Computed values

With r²SCAN+rVV10, we obtain for strontium calcium oxide (SrCa<sub>2</sub>O<sub>3</sub>) (P-3m1) an energy of formation of -3.18 eV per atom. Calculations on Ba<sub>2</sub>Mg<sub>2</sub>As<sub>2</sub>O (I4/mmm) with HSE06 yield an energy of formation of -1.54 eV per atom. Calculations on the Sr-Pt-Ga compound SrPt<sub>2</sub>Ga<sub>3</sub> (P6/mmm) with WC (remark: doubtful: it includes the strain energy of another functional's geometry) yield an energy of formation of -0.67 eV per atom. With HSE06, we obtain for the Sc-Ag-Al-Ga compound Sc<sub>4</sub>Ag<sub>4</sub>Al<sub>3</sub>Ga (Imm2) an energy of formation of -0.43 eV per atom. With HSE06, we obtain for strontium calcium telluride (Sr<sub>4</sub>CaTe<sub>5</sub>) (I4/mmm) an energy of formation of -1.93 eV per atom. Calculations on Rb<sub>2</sub>K<sub>3</sub>AgO<sub>2</sub>Te (Pmm2) with LDA (remark: doubtful: it includes the strain energy of another functional's geometry) yield an energy of formation of -1.11 eV per atom. Calculations on the Ti-Mo-Cu compound TiMoCu<sub>2</sub> (Imm2) with vdW-DF-cx (remark: doubtful: it includes the strain energy of another functional's geometry) yield an energy of formation of 0.16 eV per atom. With PET-MAD-S 1.6 (machine-learned potential), we obtain for In<sub>2</sub>Ga<sub>2</sub>AsSb<sub>3</sub> (P3m1) an energy of formation of -0.21 eV per atom. Calculations on Rb<sub>2</sub>SBr<sub>4</sub> (I4/mmm) with PET-OMat-S (machine-learned potential) yield an energy of formation of -1.12 eV per atom. Calculations on CuCN<sub>2</sub> (P2<sub>1</sub>/c) with rVV10 yield an energy of formation of 0.28 eV per atom. Calculations on HgZn<sub>4</sub>SSe<sub>4</sub> (I-4m2) with LDA (remark: doubtful: it includes the strain energy of another functional's geometry) yield an energy of formation of -0.58 eV per atom. Calculations on gadolinium scandium sulfide (Gd<sub>3</sub>ScS) (Pm-3m) with PBEsol yield an energy of formation of -0.65 eV per atom. Calculations on the Ba-Li compound Ba<sub>2</sub>Li (I4/mcm) with HSE06 yield an energy of formation of 0.03 eV per atom. Calculations on BaZn2GeAl (I4mm) with vdW-DF3-opt2 yield an energy of formation of -0.37 eV per atom. Calculations on Ga<sub>5</sub>As<sub>4</sub>P (Imm2) with r2SCAN yield an energy of formation of -0.47 eV per atom. With SCAN, we obtain for Li4Mg3ZnAs4 (P-43m) an energy of formation of -0.78 eV per atom.